Computed values

We ran ωB97M-V//ωB97X-D3(BJ) on the gas-phase ion-pair formation e⁻ + Ta(SiMe3)F4 → Ta(SiMe3)F3⁺ + F⁻ + e⁻ (remark: not checked against measurements) and found that its thermochemical threshold Eth(0 K) is 9.35 eV.
We ran ωB97M-V//ωB97X-D3(BJ) on the gas-phase dissociative ionization e⁻ + C2H3 → C2H2⁺ + H + 2 e⁻ (parent molecule: vinyl radical) (remark: not checked against measurements) and found that its thermochemical threshold Eth(0 K) is 12.69 eV.
When the gas-phase dissociative electron attachment e⁻ + NEt3 → CH3CHN(CH2CH3)2 + H⁻ (parent molecule: triethylamine) is calculated with ωB97M-V//ωB97X-D3(BJ) (remark: not checked against measurements), the thermochemical threshold Eth(0 K) is 3.02 eV.
When the gas-phase dissociative ionization e⁻ + AlHEt2 → AlEt2 + H⁺ + 2 e⁻ is calculated with B2GP-PLYP-D3(BJ)//ωB97X-D3(BJ) (remark: not checked against measurements), the thermochemical threshold Eth(0 K) is 17.09 eV.
We ran r2SCAN-D4//ωB97X-D3(BJ) on the gas-phase ion-pair formation e⁻ + POF3 → POF2⁺ + F⁻ + e⁻ (remark: not checked against measurements) and found that its thermochemical threshold Eth(0 K) is 12.74 eV.
We ran B2GP-PLYP-D3(BJ)//ωB97X-D3(BJ) on the dipolar dissociation (DD) channel e⁻ + WOBr2 → O⁻ + [WBr2]⁺ + e⁻ (gas phase) (remark: not checked against measurements; a ground state's spin is unsure) and found that its thermochemical threshold Eth(0 K) is 14.28 eV.
When the gas-phase dissociative ionization e⁻ + ZrCl3(dmp) → ZrCl2(dmp) + Cl⁺ + 2 e⁻ (dmp: 3-dimethylaminopropyl) is calculated with PBE0-D3(BJ)//ωB97X-D3(BJ) (remark: not checked against measurements), the thermochemical threshold Eth(0 K) is 17.82 eV.
When the gas-phase ion-pair formation e⁻ + SbPhCl2 → SbCl2⁻ + Ph⁺ + e⁻ is calculated with PBE0-D3(BJ)//ωB97X-D3(BJ) (remark: not checked against measurements; a ground state's spin is unsure), the thermochemical threshold Eth(0 K) is 9.31 eV.